PBE+D3 run on BeSiCO [Pmm2] (remark: doubtful: it includes the strain energy of another functional's geometry) finished: energy relative to the I212121 order = 7.038 meV/atom
r2SCAN meta-GGA run on SSeSn [Cc] finished: energy relative to the I212121 order = 0.137 meV/atom
DFT-LDA run on GeSSe [Cc] (remark: doubtful: it includes the strain energy of another functional's geometry) finished: energy relative to the I212121 order = -0.060 meV/atom
DFT-LDA run on ordered CdS0.5Se0.5 [C2] finished: energy relative to the I212121 order = 0.711 meV/atom
optB88-vdW run on zinc blende Si0.5Ge0.5 [F-43m] (remark: doubtful: it includes the strain energy of another functional's geometry) finished: energy relative to the I212121 order = 9.039 meV/atom
PW91 run on AgInSTe [C2], C2 site ordering (remark: doubtful: it includes the strain energy of another functional's geometry) finished: energy relative to the I212121 order = 2.775 meV/atom